Computed values

[ωB97X-D3(BJ)] gaseous ZnMe(SiCl3)⁻, doublet, anion of: methyl(trichlorosilyl)zinc: Zn-C distance = 2.021 Å, Zn-Si distance = 2.467 Å, C-Zn-Si angle = 125 degrees
[RPBE] the Ni adatom on Al/Ni-terminated CsCl-type NiAl(211), ideal cut (remark: not checked against measurements; its lowest form is Ni on Al's site plus Al adatom): effective formation energy (against the bulk, stoichiometric crystal at 300 °C) = 0.58 eV
[PBEsol] one Mo atom adsorbed on the Ir(111) slab with an applied equibiaxial tensile strain of 3% (remark: the same calculation in r2SCAN+rVV10 missed its lab check on metal adatoms): adsorption energy from the free atom (negative if bound) = -6.380 eV
[HSE06-D3(BJ)//r²SCAN+rVV10] methyl-terminated amorphous SiO2 with residual OH (2.8 Si-CH3 and 1.4 OH per nm²), a model of SiOCH, hexamethyldisilazane adsorbed, 1.45 nm² cell (remark: not checked against measurements; one patch of a glass that a learned potential made; the slab may have a lower form): molecular adsorption energy (negative if bound) = -1.14 eV
[r²SCAN+rVV10] clean (0001) facet of Ru, bis(cyclopentadienyl)ruthenium adsorbed on a full inhibitor layer of bis(dimethylamino)dimethylsilane (bound by SiMe2(NMe2)2 → SiC6H17N2* + ½ H2; 1.9 per nm²), 1.57 nm² cell: shortest distance from the molecule's H to an inhibitor's H = 2.23 Å, height of the precursor's Ru above the undisturbed layer's top heavy atom = 1.4 Å, net Bader charge of the adsorbed molecule = 0.00 e
[DD-r²SCAN] wurtzite ZnO, Ru-on-Zn substitution (Ru_Zn), in its lowest form at each charge (remark: not checked against measurements): lowest principal value of the elastic dipole (positive if it expands the crystal) (charge 0) = 5.6 eV, middle principal value of the elastic dipole (positive if it expands the crystal) (charge 0) = 6.1 eV, highest principal value of the elastic dipole (positive if it expands the crystal) (charge 0) = 8.2 eV
[HSE06 ΔSCF on r²SCAN+rVV10 geometries] gaseous tris(dimethylamido)bismuth (Bi(NMe2)3), Bi atom (bonded to 3 N), isolated molecule (remark: its lab check passed, but lacked some of these elements; its calibration, in a metal, may not carry over): core-level Bi 4f7/2 binding energy (from the vacuum level, calibrated to one measured line) = 163.87 eV
[transition-state theory on rev-vdW-DF2//r²SCAN+rVV10] amorphous Al2O3 with 7.2×10¹⁴ OH/cm², Mo(CO)6 adsorbed on a full inhibitor layer of (dimethylamino)trimethylsilane (bound by SiMe3(NMe2) + H* → SiC3H9* + C2H7N; 2.7 per nm²), less one molecule per cell,, 1.11 nm² cell, gas at 10 Pa (remark: not checked against measurements; one patch of a glass that a learned potential made; the slab has a lower form; with estimated vibrations): log10 of the equilibrium fractional coverage by the intact molecule, ignoring reactions (250 °C) = -8.6
[LAK on r²SCAN geometries] amorphous indium gallium oxide with an atomic In:Ga ratio of 1:5, H atom (neighbours Ga at 1.69 Å (which has 4 O), Ga at 1.83 Å (4 O); nearest O at 2.31 and 2.35 Å) at interstitial H (charge -1; as H on metal; nearest metals Ga at 1.7 Å, Ga at 1.8 Å, Ga at 2.3 Å, Ga at 2.8 Å and In at 3.3 Å) (remark: such values missed their lab check, which had only other elements; a learned potential made the glass; usually not the lowest form at this charge): quadrupole coupling C_Q of ²H = -0.042 MHz, field-gradient asymmetry η = 0.87
[PBEsol ΔSCF on HSE06 geometries] film of HfO2 on SiO2-covered Si(110), O atom (bonded to 2 Si at 1.62 to 1.65 Å with an angle of 138°; 3.3 Å from the defect's centre; 0.7 Å into the amorphous SiO2 from the Si/SiO2 interface at the channel's upper face) at a Si dangling bond (backed by three Si, a centre of the Pb family) (charge +1; 1.1 Å into the Si from the Si/SiO2 interface at the channel's upper face) in a stack (remark: atoms' shifts narrowly missed their lab check; one small model of the interface): core-level O 1s binding-energy shift (relative to the same atom without the defect) = 0.24 eV, initial-state part of the O 1s shift (relative to the same atom without the defect) = 0.33 eV, final-state (screening) part of the O 1s shift (relative to the same atom without the defect) = -0.09 eV
[HSE06 (partly with r²SCAN force constants) + T-matrix and Boltzmann transport] diamond cubic Si (space group Fd-3m, No. 227), N interstitial defect (N_i), neutral, 1 unpaired electron (remark: the same calculation in r2SCAN missed its lab check; leaves out scattering by the defect's spin or reorientation; from a small supercell, whose images affect the defect strongly): threshold defect concentration (lowering the lattice thermal conductivity at 300 K by 10%) = 9.6e+18 cm⁻³, threshold defect concentration (lowering the lattice thermal conductivity at 300 K by 50%) = 2e+20 cm⁻³
[RPBE//rev-vdW-DF2] NH3 adlayer on the Al/Ir-terminated IrAl(110) surface, 1.02 nm² cell (remark: not checked against measurements): mean adsorption energy per adsorbate (negative if bound) (1.0 per nm²) = -0.53 eV, mean adsorption energy per adsorbate (negative if bound) (2.0 per nm²) = -0.43 eV, mean adsorption energy per adsorbate (negative if bound) (2.9 per nm²) = -0.34 eV, mean adsorption energy per adsorbate (negative if bound) (3.9 per nm²) = -0.28 eV, mean adsorption energy per adsorbate (negative if bound) (4.9 per nm²) = -0.17 eV, mean adsorption energy per adsorbate (negative if bound) (5.9 per nm²) = -0.07 eV
[r²SCAN+rVV10] bilayer of α-In2Se3-type Ga2Se3 (fourfold side down) with its upper layer shifted 1/6 of the cell's long diagonal from AbBcA AbBcA stacking, sites lettered from the bottom, anions in capitals, AbBcA BcCaB is at 1/3 (remark: not checked against measurements): energy relative to AbBcA BcCaB stacking = 42.12 meV per unit cell, interlayer spacing between the facing atomic planes = 3.499 Å, electrostatic potential step (vacuum above minus below) = -2423.2 mV
[r²SCAN-D4//ωB97X-D3(BJ)] CHFClI → CFClI + H (gas phase) (remark: not checked against measurements): bond dissociation energy at 0 K = 3.80 eV
[r²SCAN+rVV10//rev-vdW-DF2] adlayer of atomic Si on Si-terminated C49-TiSi2(021) (axes a < c < b), 1.36 nm² cell (remark: not checked against measurements; at best metastable in rev-vdW-DF2): mean formation energy per adsorbate (14.7 per nm², against SiH4(g) and H2(g)) = -0.11 eV, mean formation energy per adsorbate (18.4 per nm², against SiH4(g) and H2(g)) = 0.10 eV
[r²SCAN on HSE06 geometries] ZrHfO4 (space group Pc, No. 7), Fe-on-Hf substitution (Fe_Hf), polar orthorhombic phase, Hf and Zr in alternate (001) planes, charge +2, spin 2, about C1 symmetry, nucleus: O with 1 Fe at 1.88 Å, 1 Hf at 2.16 Å and 1 Zr at 2.33 Å, 1.88 Å from the atom with the most spin (remark: a lower, rearranged state exists; the ground state is unsure; in a test radical the isotropic part was over 25% off the all-electron value): isotropic ¹⁷O hyperfine coupling a = -19.8 MHz, axial ¹⁷O hyperfine coupling b (A∥ = a + 2b) = -18.3 MHz